{"compound": "Ba₆Ni₅O₁₅", "space_group": "R32, #155", "method": "MS1", "calculated widest gap near the Fermi level [eV]": 1.073, "calculated gap between filled and empty levels [eV]": 1.073}
{"compound": "Ga₂AlInP₃As", "space_group": "Cm, #8", "method": "PBEsol", "bulk modulus [GPa]": 76}